r2SCAN on PBEsol geometries run on TiSi2 in Cmcm, randomly placed interstitial O atoms, 6.1 per 100 lattice sites (remark: the interstitials may not be on their most stable site) finished: energy difference per interstitial atom for the alternative start on the site located by a subsequent DFT search = -0.13 eV